wurtzite gallium nitride (P63mc), Ge at the N position (Ge_{N}), charge 0, spin 1/2, about C1 symmetry, nucleus: Ga with 4 N at 1.93 to 1.95 Å, 4.94 Å from the atom with the most spin by r²SCAN on HSE06 geometries => ⁶⁹Ga nuclear quadrupole coupling eQV_zz/h -3.97 MHz, site spin magnetisation (Voronoi-cell integration) 0.006 electrons